DFT results

crystal  method  remark  formation energy relative to CH4(g) and H2(g) [eV]
CH3CCH3 surface species on tetragonal MoSi2(110) with Mo and Si in the outermost layer  RPBE//rev-vdW-DF2  the same calculation in rev-vdW-DF2 missed its lab check  3.06